{"compound": "pyrite-type RuSe2", "system": "(001)-oriented surface, t_film = 11.9 Å", "method": "r2SCAN meta-GGA", "EA [eV]": 4.52}